{"compound": "CdZnSn2As4", "space_group": "I-4, #82", "system": "pressure: 4.5 GPa", "method": "HSE06 hybrid DFT", "calculated minimum direct band gap [eV]": 0.783}
{"compound": "ferroelectric LN", "system": "(0001) in-plane biaxial strain of +0.5%", "method": "DFT (PBEsol)", "strain energy per atom [meV/atom]": 0.222, "average in-plane normal stress (+ tensile, − compressive) [GPa]": 1.076}
{"compound": "CaAgIn", "space_group": "I4/mmm, #139", "method": "PET-OMat-S (machine-learned potential)", "Voigt–Reuss–Hill shear modulus [GPa]": 19.33, "Young's modulus (Voigt–Reuss–Hill average) [GPa]": 50.16, "single-crystal elastic constant C11 [GPa]": 72.59, "single-crystal elastic constant C12 [GPa]": 23.16, "single-crystal elastic constant C13 [GPa]": 26.68, "single-crystal elastic constant C33 [GPa]": 73.12}
{"compound": "gamma-tellurium dioxide", "space_group": "P2_12_12_1, #19", "system": "[100] axis strained by -3.6%, remaining dimensions unchanged", "method": "r2SCAN meta-GGA", "static εr": 16, "observed": "unstrained TeO2 (P41212): static permittivity 23.44 (single crystal)"}